DFT results

We ran optPBE-vdW on the (100) surface of In3Ga2Te3Se2 (space group I4/mmm) (8.3 Å film) (remark: doubtful: it includes the strain energy of another functional's geometry) and found that its surface energy is 0.2 J/m².